First-principles data

* intergranular diffusion of Zr along the Σ9 (221)[1-10] symmetric tilt boundary in fcc Cu: DFT-r2SCAN (remark: this method missed its lab check) migration barrier of the pair of substitutional Zr and a vacancy on Cu sites (along [1-10]) 0.92 eV, migration barrier of the Zr interstitial or interstitialcy (along [11-4]) 1.15 eV